First-principles data

Formula	Space group	Method	Result
Ba(H2PO2)2	Ccce	r²SCAN+rVV10 and r²SCAN	electron Fröhlich parameter α_e 2.99; polaronic binding energy of a conduction electron 132 meV; electron effective mass including polaronic renormalisation 1.4 mₑ; Fröhlich α (holes) 4.64; E_b (hole polaron) 211 meV; mean energy of the longitudinal polar phonons 42 meV
WSe₂	P6̄m2	r²SCAN+rVV10 and r²SCAN	electron Fröhlich parameter α_e 0.015; polaronic binding energy of a conduction electron 0.42 meV; electron effective mass including polaronic renormalisation 0.55 mₑ; Fröhlich α (holes) 0.018; E_b (hole polaron) 0.54 meV; h⁺ polaron eff. mass 0.88 mₑ
Ir₂NbYSb₂	Pmn2₁	r2SCAN	electron Fröhlich parameter α_e 0.365; polaronic binding energy of a conduction electron 8.7 meV; electron effective mass including polaronic renormalisation 0.76 mₑ; Fröhlich α (holes) 0.389; E_b (hole polaron) 9.1 meV; h⁺ polaron eff. mass 0.68 mₑ
MgAg₂SiTe₄	I4̄2m	r²SCAN+rVV10 and r²SCAN	electron Fröhlich parameter α_e 0.204; polaronic binding energy of a conduction electron 5.9 meV; electron effective mass including polaronic renormalisation 0.16 mₑ; Fröhlich α (holes) 0.374; E_b (hole polaron) 11 meV; h⁺ polaron eff. mass 0.59 mₑ